Simulation summary

[r2SCAN] NaTaB₄ (space group No. 191): heat of formation = -0.44 eV per atom
[r2SCAN] beta-BaCu₂S₂: high-frequency dielectric constant = 8.36, lowest optical phonon frequency = 73 cm⁻¹, highest phonon frequency at Γ with the non-analytical term correction = 296 cm⁻¹, ν(Cu) for oscillation in unison with its own images = 101 cm⁻¹
[PBE0] B₃AsP₂ (space group No. 160): heat of formation = -0.34 eV per atom
[r2SCAN with independent particles and HSE06's gap, at 589 nm] Ba₃Si₂O₄Te₃ (space group No. 160): birefringence at 589 nm (if below the direct band gap) = 0.125, refractive index n at 589 nm (below the direct band gap) = 2.27
[r2SCAN] Fe₃InN (space group No. 221): cell volume per atom = 12.1 Å³/atom
[r2SCAN+rVV10] Y₂SiTe (space group No. 166): calculated band-gap energy = 0.00 eV
[r2SCAN+rVV10] Rb₂Zn₂AsP (space group No. 187): calculated Kane energy EP of the lowest direct interband transition = 3.43 eV
[r2SCAN] CuInZrO4 (space group R3m): magnetic moment per atom = 0.00 Bohr magnetons per atom